uncharged 180° domain wall in an NbOI2-type monolayer of NbOI2, started between two pairs of chains, two walls per 4 cells by r2SCAN+rVV10 (remark: not checked against measurements; the wall may be at a saddle, and functionals differ widely) => σ_DW (negative if stripe domains are more stable) 0.05 meV/Å, wall width (from the steepest gradient between rows) 4.4 Å, peak polar displacement between the walls normalised to that of the uniformly polarised layer 1